HSE06 with independent particles, at long wavelengths run on monoclinic ZrO2 finished: long-wave birefringence by independent particles on HSE06's bands = 0.075, long-wave refractive index by independent particles on HSE06's bands = 2.07; vs observed: size of the birefringence = 0.07 (baddeleyite, greatest minus least index), refractive index = 2.19 (baddeleyite, at 589 nm, single value)
HSE06 with independent particles, at long wavelengths run on MnMgPF in P4/nmm, no. 129 finished: long-wave birefringence by independent particles on HSE06's bands = 0.388, long-wave refractive index by independent particles on HSE06's bands = 2.80
HSE06 with independent particles, at long wavelengths run on MgBiF6 in R-3, no. 148 finished: long-wave birefringence by independent particles on HSE06's bands = 0.003, long-wave refractive index by independent particles on HSE06's bands = 1.59
HSE06 with independent particles, at long wavelengths run on rock-salt SrO finished: long-wave birefringence by independent particles on HSE06's bands = 0.000, long-wave refractive index by independent particles on HSE06's bands = 1.80; vs observed: refractive index = 1.87 (average index)
HSE06 with independent particles, at long wavelengths run on MgZn2Se3 in Cc finished: long-wave birefringence by independent particles on HSE06's bands = 0.005, long-wave refractive index by independent particles on HSE06's bands = 2.28
HSE06 with independent particles, at long wavelengths run on alpha-TaBiO4 finished: long-wave birefringence by independent particles on HSE06's bands = 0.034, long-wave refractive index by independent particles on HSE06's bands = 2.18
HSE06 with independent particles, at long wavelengths run on Cs2TaCl4F2 in C2/m finished: long-wave birefringence by independent particles on HSE06's bands = 0.077, long-wave refractive index by independent particles on HSE06's bands = 1.67
HSE06 with independent particles, at long wavelengths run on Cu2GeTeSe2 in Cmc21 finished: long-wave birefringence by independent particles on HSE06's bands = 0.043, long-wave refractive index by independent particles on HSE06's bands = 3.08
HSE06 with independent particles, at long wavelengths run on NbTmCa2O6 in Imm2, no. 44 finished: long-wave birefringence by independent particles on HSE06's bands = 0.016, long-wave refractive index by independent particles on HSE06's bands = 1.92
HSE06 with independent particles, at long wavelengths run on InSeBr in P21/c, no. 14 finished: long-wave birefringence by independent particles on HSE06's bands = 0.132, long-wave refractive index by independent particles on HSE06's bands = 2.32
HSE06 with independent particles, at long wavelengths run on Sr2GeO4 in Fd-3m, no. 227 finished: long-wave birefringence by independent particles on HSE06's bands = 0.000, long-wave refractive index by independent particles on HSE06's bands = 1.76
HSE06 with independent particles, at long wavelengths run on In2Si2O7 in C2/m, no. 12 finished: long-wave birefringence by independent particles on HSE06's bands = 0.059, long-wave refractive index by independent particles on HSE06's bands = 1.72
HSE06 with independent particles, at long wavelengths run on SnCa3Se4 in P4/mmm, no. 123 finished: long-wave birefringence by independent particles on HSE06's bands = 0.749, long-wave refractive index by independent particles on HSE06's bands = 3.06
HSE06 with independent particles, at long wavelengths run on Mo3MgS4 in P-1, no. 2 finished: long-wave birefringence by independent particles on HSE06's bands = 0.168, long-wave refractive index by independent particles on HSE06's bands = 3.41
HSE06 with independent particles, at long wavelengths run on MnCaSi2O6 in C2/c, no. 15 finished: long-wave birefringence by independent particles on HSE06's bands = 0.033, long-wave refractive index by independent particles on HSE06's bands = 1.68; vs observed: refractive index = 1.708 (johannsenite, at 589 nm, middle principal value)
HSE06 with independent particles, at long wavelengths run on wurtz-stannite HgCu2SiS4 finished: long-wave birefringence by independent particles on HSE06's bands = 0.078, long-wave refractive index by independent particles on HSE06's bands = 2.54
HSE06 with independent particles, at long wavelengths run on Al2GeTe in I-42d, no. 122 finished: long-wave birefringence by independent particles on HSE06's bands = 0.017, long-wave refractive index by independent particles on HSE06's bands = 3.05
HSE06 with independent particles, at long wavelengths run on NaBiO2 in C2/c finished: long-wave birefringence by independent particles on HSE06's bands = 0.107, long-wave refractive index by independent particles on HSE06's bands = 2.13
HSE06 with independent particles, at long wavelengths run on In2TeS2 in I41md, no. 109 finished: long-wave birefringence by independent particles on HSE06's bands = 0.065, long-wave refractive index by independent particles on HSE06's bands = 2.37
HSE06 with independent particles, at long wavelengths run on MnBaPF in P4/nmm, no. 129 finished: long-wave birefringence by independent particles on HSE06's bands = 0.237, long-wave refractive index by independent particles on HSE06's bands = 2.45
HSE06 with independent particles, at long wavelengths run on CdAg2SiSe2S2 in C2, no. 5 finished: long-wave birefringence by independent particles on HSE06's bands = 0.055, long-wave refractive index by independent particles on HSE06's bands = 2.42
HSE06 with independent particles, at long wavelengths run on SnTiO4 in Cmmm, no. 65 finished: long-wave birefringence by independent particles on HSE06's bands = 0.170, long-wave refractive index by independent particles on HSE06's bands = 2.10
HSE06 with independent particles, at long wavelengths run on Mn2SrF6 in P-31m, no. 162 finished: long-wave birefringence by independent particles on HSE06's bands = 0.012, long-wave refractive index by independent particles on HSE06's bands = 1.43
HSE06 with independent particles, at long wavelengths run on kesterite ZnAg2GeS4 in I-4, no. 82 finished: long-wave birefringence by independent particles on HSE06's bands = 0.050, long-wave refractive index by independent particles on HSE06's bands = 2.39
HSE06 with independent particles, at long wavelengths run on RbSm2CuS4 in Cmcm finished: long-wave birefringence by independent particles on HSE06's bands = 0.101, long-wave refractive index by independent particles on HSE06's bands = 2.32
HSE06 with independent particles, at long wavelengths run on V3PaO6 in R3, no. 146 finished: long-wave birefringence by independent particles on HSE06's bands = 0.433, long-wave refractive index by independent particles on HSE06's bands = 2.53
HSE06 with independent particles, at long wavelengths run on MgCa3Te4 in Cmmm, no. 65 finished: long-wave birefringence by independent particles on HSE06's bands = 0.007, long-wave refractive index by independent particles on HSE06's bands = 2.49
HSE06 with independent particles, at long wavelengths run on K2MoF5 in C2/c finished: long-wave birefringence by independent particles on HSE06's bands = 0.012, long-wave refractive index by independent particles on HSE06's bands = 1.45
HSE06 with independent particles, at long wavelengths run on MnBaAsF in P4/nmm, no. 129 finished: long-wave birefringence by independent particles on HSE06's bands = 0.214, long-wave refractive index by independent particles on HSE06's bands = 2.49
HSE06 with independent particles, at long wavelengths run on RaMnPF in P4/nmm finished: long-wave birefringence by independent particles on HSE06's bands = 0.225, long-wave refractive index by independent particles on HSE06's bands = 2.44
HSE06 with independent particles, at long wavelengths run on CuInGeSe4 in I-4 finished: long-wave birefringence by independent particles on HSE06's bands = 0.035, long-wave refractive index by independent particles on HSE06's bands = 2.70
HSE06 with independent particles, at long wavelengths run on n = 2 Ruddlesden–Popper Ti2Sr3O7 finished: long-wave birefringence by independent particles on HSE06's bands = 0.030, long-wave refractive index by independent particles on HSE06's bands = 2.06